Compound	Symmetry	Theory	Result
CsRb₂Ta₃O₆(BO₃)₂	Amm2, no. 38	HSE06	calculated least direct gap 4.33 eV; calculated band gap with spin-orbit coupling 4.08 eV
BaSr₇Si₄O₁₆	P1, no. 1	HSE06	calculated least direct gap 6.37 eV
In₆MoO₁₂	R-3, no. 148	HSE06	calculated least direct gap 3.82 eV; calculated band gap with spin-orbit coupling 3.74 eV; density 6.98 g/cm³
Li₅Zn₂Ni₃In₅O₁₅	Cm, no. 8	HSE06	calculated least direct gap 2.89 eV